Calculated properties

Within DFT-PBEsol, Ge2N2O(010) (Cmc21, No. 36) (d_slab = 8.7 Å) is found to have a theoretical band gap of 1.79 eV.